Simulation summary

crystal  case  method  remark  length of the new N-H bond in the product [Å]
NH2/NH-terminated a-Si3N4 (4.3 NH2 nm⁻², 4.3 NH nm⁻²)  etch step (*N)SiF3 + HF(g) + HF(g) → *NH + HF(g) + SiF4(g) (HF breaking the last Si-N back bond, with a second HF as the proton's relay; once the site has reacted with 2 HF; the site also has a dative bond to *NH2), target Si starting with three Si–F bonds (1.61, 1.61, 1.63 Å) and two Si–N bonds (1.73, 2.15 Å), 1.73 Å bond severed, in-plane cell area 1.16 nm²  r2SCAN+rVV10  its edge-sharing tetrahedra may be unusually reactive; one patch of a glass that a learned potential made; one site of one small amorphous model; the surface is metastable, as it has a lower form  1.02
clean (10-10) surface of AlN  etch step *NH + HF(g) → F (on 1 Al) + *NH-H (HF splitting its H-F bond; once the site has reacted with 1 HF), 0.93 nm^2 surface supercell  r2SCAN+rVV10  -  1.03